Simulation summary

Q: What does WC give for Na2InBS4 [I-4]?
A: The average electron effective mass is 0.34 m₀.

Q: What does DFT-r2SCAN give for Co6AgAl2 [Fmmm] (remark: doubtful: it includes the strain energy of another functional's geometry)?
A: The heat of formation is -0.04 eV per atom.